{"formula": "free pair of neutral magnesium and osmium atoms", "case": "lowest electronic state found, head-on collision, by centre-of-mass energy", "xc": "scalar-relativistic r2SCAN", "remark": "not checked against measurements", "r_min(E = 300 eV) [angstrom]": 0.773, "r_min(E = 1000 eV) [angstrom]": 0.546, "r_min(E = 3000 eV) [angstrom]": 0.3776}
{"formula": "(110)-oriented silicon in which every top surface atom carries one H atom", "case": "etch step (*Si)SiF3 + HF(g) + NH3(g) → *SiH + NH3(g) + SiF4(g) (HF breaking the last Si-Si back bond, with NH3 as the proton's relay; once the site has reacted with 2 HF), 1.25 nm² cell", "xc": "RPBE//r2SCAN+rVV10", "remark": "r2SCAN+rVV10 missed its lab check on barriers; may include the relief of strain in an etched pit", "reverse activation energy relative to the adsorbed products [eV]": 3.32}